First-principles data

Pb6SSeTe4 (Cm, #8), -1% (100) biaxial strain by MACE-MPA-0 (machine-learned potential) -> E(ε) − E(0) 1.786 meV/atom, mean biaxial stress (tension positive) -0.950 GPa
Cs2K2Zn4Sb3P (Cm), +1.6% uniaxial strain along [001] by r²SCAN -> E(ε) − E(0) 1.834 meV/atom, uniaxial stress (tension positive) 1.186 GPa
Ba2ZnF6 (I4/mmm), -2% biaxial strain in the (110) plane by AM05 -> E(ε) − E(0) 3.652 meV/atom, mean biaxial stress (tension positive) -2.055 GPa
Zr2Al3 (Fdd2, #43), (001) in-plane biaxial strain of -3%, no out-of-plane cell relaxation by PET-MAD-S 1.6 (machine-learned potential) -> E(ε) − E(0) 28.99 meV/atom, mean biaxial stress (tension positive) -8.972 GPa